At the r2SCAN meta-GGA level, vacancy-mediated silver diffusion in NbN (space group P-6m2) (Nb sublattice, paired with V_Nb, rich limits at the elemental references or the onset of spontaneous vacancy formation, other compounds not considered) (remark: this method missed its lab check; diffusion in real samples may be far faster) shows an activation energy for diffusion including vacancy formation in the niobium-rich limit of 5.86 eV and an activation energy for diffusion including vacancy formation in the nitrogen-rich limit of 3.20 eV.
At the RPBE on r²SCAN geometries level, Zn migration by the vacancy mechanism in NbSi2 (space group P6222) (on Si's site, paired with a vacancy of Si, rich limits set by the pure elements or spontaneous vacancies, ignoring other compounds) (remark: the same calculation in r2SCAN missed its lab check; diffusion in real samples may be far faster) shows an activation energy for diffusion including vacancy formation in the niobium-rich limit of 2.26 eV and an activation energy for diffusion including vacancy formation in the silicon-rich limit of 3.05 eV.
At the optB86b-vdW on r²SCAN geometries level, vacancy-mediated lanthanum diffusion in TaN (space group P-62m) (Ta sublattice, paired with V_Ta, rich limits at the elemental references or the onset of spontaneous vacancy formation, other compounds not considered) (remark: the same calculation in r2SCAN missed its lab check; may not be converged with the cell's size; a structure wasn't relaxed in its final electronic state; diffusion in real samples may be far faster) shows an activation energy for diffusion including vacancy formation in the tantalum-rich limit of 7.57 eV and an activation energy for diffusion including vacancy formation in the nitrogen-rich limit of 4.89 eV.
At the r2SCAN meta-GGA level, Ga migration by the vacancy mechanism in TiN (space group Fm-3m) (on N's site, paired with a vacancy of N, rich limits set by the pure elements or spontaneous vacancies, ignoring other compounds) (remark: this method missed its lab check; diffusion in real samples may be far faster) shows an activation energy for diffusion including vacancy formation in the titanium-rich limit of 2.94 eV and an activation energy for diffusion including vacancy formation in the nitrogen-rich limit of 5.16 eV.